DFT results

formula & space group & system & theory & remark & result \\
\hline
CaH2O2 & P-3m1 & neutral O vacancy, 45-atom cell, from the pure elements & rVV10 & - & formation energy E_f 4.3 eV \\
ScVSb & - & thin film exposing the (001) face, around 13 Å in thickness, indices relative to the ordered structure's axes, outermost Sc exchanged for Hf & AM05 & - & net magnetic moment μ 0.0 μ_B/atom \\
Zr2FeIn & - & thin film exposing the (110) face, approximately 9 Å thick, indexed in the unit cell of the ordered structure & DFT (r2SCAN) & - & mean density of states in a window of roughly ±0.2 eV centred on EF 0.590 states/eV per atom; spin polarisation in the vicinity of the Fermi level 10.51 %; highest spin magnetic moment among all atomic sites 2.088 μB \\
Ga2AlAsSb2 & Cm, no. 8 & point defect Mg_Al, on 1 of 6 sublattice sites & optB88-vdW & doubtful: it includes the strain energy of another functional's geometry & substitution energy 0.4 eV \\